First-principles data

Task: estimate the r2SCAN result for tetragonal CuPd₂Y (I4/mmm).
Answer: permittivity at 633 nm (ε1) 3.3 and permittivity at 633 nm (ε2) 16

Q: What does r2SCAN+rVV10 give for orthorhombic Li₄I₂BrCl (Pmn2₁)?
A: The formation energy is -1.6 eV per atom.

Q: What does r2SCAN+rVV10 give for K3Tb3ThSe8 (R-3m)?
A: The volume is 31 Å³ per atom.

Task: estimate the r2SCAN+U+rVV10 result for tetragonal VRb₃Cl₇ (P4/mbm).
Answer: energy above hull 42 meV/atom and density 2.93 g/cm³